[r2SCAN+rVV10//rev-vdW-DF2] H-transfer step from adsorbed CH3CHCH to the Mo(111) surface, CH3CHCH* → CH3CCH* + H* (remark: the same calculation in rev-vdW-DF2 missed its lab check): activation barrier from the adsorbed reactant = 0.36 eV
[rev-vdW-DF2] H-transfer step from adsorbed CH3C(O)2CHC(CH)O to the Ru(10-11) surface, CH3C(O)2CHC(CH)O* → CH3C(O)2CHC(C)O* + H* (remark: this method missed its lab check): activation barrier from the adsorbed reactant = 0.46 eV
[optB88-vdW//rev-vdW-DF2] reaction AlH2(dmap)* → AlH(dmap)* + H* on Cu(111), dmap: 1-dimethylamino-2-propoxide (remark: the same calculation in rev-vdW-DF2 missed its lab check): activation barrier from the adsorbed reactant = 0.04 eV, energy of the transition state relative to the gas-phase reactant = -1.58 eV
[optB88-vdW//rev-vdW-DF2] IrCl(CO)* dissociation to Ir(CO)* + Cl* on Si-terminated IrSi(011) (cell axes ordered b < a < c) (remark: the same calculation in rev-vdW-DF2 missed its lab check): activation barrier from the adsorbed reactant = 0.39 eV